Computed values

According to DFT (PBEsol), a (110) slab of W2IrRh (~8 Å thick, outermost Rh replaced by Co) has a density of states within about 0.2 eV of the Fermi level of 0.998 states/eV per atom and a spin polarisation near the Fermi level of -6.50 %.
According to r2SCAN+SOC, a (001)-oriented Sc3GeS2 surface (Immm) (16.7 Å thick film) has a density of states within about 0.2 eV of the Fermi level of 0.352 states/eV per atom.
According to r2SCAN meta-GGA, a (100)-oriented Au3Ge2 surface (P-1) (19.5 Å thick film) has a density of states within about 0.2 eV of the Fermi level of 0.323 states/eV per atom.
According to r2SCAN meta-GGA, the (100) surface of TaNbNi (Fddd) (3.8 Å film) (remark: doubtful: the average over energy may be far from the value at the Fermi level itself, and can even change the other way) has a density of states within about 0.2 eV of the Fermi level of 1.194 states/eV per atom.
At the BEEF-vdW level, a (100)-oriented Pd7CuP2 surface (I4/mmm) (3.9 Å thick film) (remark: doubtful) shows a density of states within about 0.2 eV of the Fermi level of 0.350 states/eV per atom.
At the HSE06 hybrid DFT level, the (11-20) surface of Y2SnC (P63/mmc) (7.2 Å film) (remark: doubtful) shows a density of states within about 0.2 eV of the Fermi level of 0.407 states/eV per atom.
According to r2SCAN+SOC, the (10-10) surface of Ta5Mo (P-3m1) (8.0 Å film) has a density of states within about 0.2 eV of the Fermi level of 1.230 states/eV per atom.
At the r2SCAN+SOC level, HfTiNbSn (P4mm) shows a density of states within about 0.2 eV of the Fermi level of 0.650 states/eV per atom and a mean Fermi velocity of 3.886 10⁵ m/s.
According to DFT (PBEsol), a (010)-oriented NbW3Mo2 surface (Imma) (9.5 Å thick film) has a density of states within about 0.2 eV of the Fermi level of 0.879 states/eV per atom.
According to r2SCAN meta-GGA, a (010)-oriented La5Ag4 surface (C2/m) (6.0 Å thick film) has a density of states within about 0.2 eV of the Fermi level of 1.093 states/eV per atom.
At the HSE06 hybrid DFT level, a (110)-oriented CoPt2 surface (I4/mmm) (5.7 Å thick film) shows a density of states within about 0.2 eV of the Fermi level of 0.431 states/eV per atom, a spin polarisation near the Fermi level of -25.92 % and a largest spin moment on one atom of 2.589 μB.
According to r2SCAN+rVV10+SOC, the (001) surface of HfCoSi (Pnma) (7.0 Å film) has a density of states within about 0.2 eV of the Fermi level of 0.898 states/eV per atom.
According to HSE06 hybrid DFT, a (110) slab of MgScRhPd (~11 Å thick, outermost Mg replaced by Ag) has a density of states within about 0.2 eV of the Fermi level of 0.341 states/eV per atom.
According to DFT (PBEsol), a (11-20)-oriented Pt2AgB surface (R3m) (6.0 Å thick film) (remark: doubtful) has a density of states within about 0.2 eV of the Fermi level of 0.300 states/eV per atom.
According to DFT (PBEsol), NbW4 (C2/m) has a density of states within about 0.2 eV of the Fermi level of 0.398 states/eV per atom.
At the DFT-LDA level, a two-dimensional crystal of HfTaS2Se2 (C2/m) (1-layer) shows a density of states within about 0.2 eV of the Fermi level of 0.397 states/eV per atom.
At the MS-B86bl level, V2WMo2 (R-3m) shows a density of states within about 0.2 eV of the Fermi level of 0.577 states/eV per atom.
According to r2SCAN meta-GGA, a (001) slab of WNiSi (~10 Å thick, indexed on the ordered crystal's axes, outermost W replaced by Co) has a density of states within about 0.2 eV of the Fermi level of 0.536 states/eV per atom, a spin polarisation near the Fermi level of -10.82 % and a largest spin moment on one atom of 1.687 μB.
According to r2SCAN meta-GGA, a (101)-oriented Y5Sc4Rh4 surface (I4/m) (3.9 Å thick film) has a density of states within about 0.2 eV of the Fermi level of 1.014 states/eV per atom.
At the SCAN+rVV10 level, the (101) surface of Ti3Mo2Al (P4/mmm) (12.1 Å film) shows a density of states within about 0.2 eV of the Fermi level of 1.000 states/eV per atom.
According to rMS-RPBEl, the (100) surface of Hf2TaSi2 (P4/mbm) (13.6 Å film) has a density of states within about 0.2 eV of the Fermi level of 0.674 states/eV per atom.
According to HSE06 hybrid DFT, a (110) slab of FeCoZn (~10 Å thick, outermost Co replaced by Rh) has a density of states within about 0.2 eV of the Fermi level of 0.168 states/eV per atom, a spin polarisation near the Fermi level of 28.73 % and a largest spin moment on one atom of 3.290 μB.
According to r2SCAN meta-GGA, a (110)-oriented LaGaSe2 surface (Cmcm) (8.2 Å thick film) has a density of states within about 0.2 eV of the Fermi level of 0.169 states/eV per atom.
At the DFT-LDA level, the (100) surface of Fe2Ir5Ni2 (C2/m) (10.5 Å film) (remark: not the ground state) shows a density of states within about 0.2 eV of the Fermi level of 1.581 states/eV per atom, a spin polarisation near the Fermi level of -1.01 % and a largest spin moment on one atom of 2.861 μB.
According to DFT-LDA, a (100)-oriented MoCoP surface (Pnma) (5.7 Å thick film) has a density of states within about 0.2 eV of the Fermi level of 1.017 states/eV per atom.
At the OFR2 level, Sc3Pd2Al3Si (P-62m) shows a density of states within about 0.2 eV of the Fermi level of 0.387 states/eV per atom.
At the r2SCAN meta-GGA level, a (100)-oriented Ni3Sn2Sb surface (Cmcm) (17.7 Å thick film) shows a density of states within about 0.2 eV of the Fermi level of 0.520 states/eV per atom.
According to PBEsol+U+SOC, DyCd2 (P6/mmm) has a density of states within about 0.2 eV of the Fermi level of 0.689 states/eV per atom, a largest spin moment on one atom of 5.011 μB and a largest orbital moment on one atom, in size of 2.791 μB.
According to SG4, the (110) surface of Ta5W4Pd (P4/mmm) (9.1 Å film) has a density of states within about 0.2 eV of the Fermi level of 0.776 states/eV per atom.
According to DFT (PBEsol), the (10-10) surface of LaNi2Ga (P63/mmc) (7.2 Å film) (remark: doubtful) has a density of states within about 0.2 eV of the Fermi level of 0.628 states/eV per atom.
At the DFT (PBEsol) level, a (010)-oriented Nb2Te3 surface (P21/m) (8.9 Å thick film) shows a density of states within about 0.2 eV of the Fermi level of 0.563 states/eV per atom.
At the HISS level, a (100) slab of Co3PtNi2 (~11 Å thick, indexed on the ordered crystal's axes, outermost Ni replaced by Cu) (remark: doubtful: the cells may be in different spin or electronic states, so their differences needn't come from the stated change) shows a density of states within about 0.2 eV of the Fermi level of 0.214 states/eV per atom, a spin polarisation near the Fermi level of 0.68 % and a largest spin moment on one atom of 2.365 μB.